First-principles data

formula & symmetry & method & result \\
\hline
Cl$_{2}$CrHg & C2/m, no. 12 & r²SCAN+U+rVV10 & formation energy per atom -0.95 eV/atom \\
Cu$_{5}$La$_{2}$Ni$_{4}$ & Fmmm, no. 69 & r²SCAN & 5d orbital population per La atom (occupied states) 2.5; occupied La 5d band center relative to the Fermi level -2.70 eV; 4f orbital population per La atom (occupied states) 0.2; occupied La 4f band center relative to the Fermi level -1.79 eV; 3d orbital population per Ni atom (occupied states) 8.9; occupied Ni 3d band center relative to the Fermi level -1.45 eV \\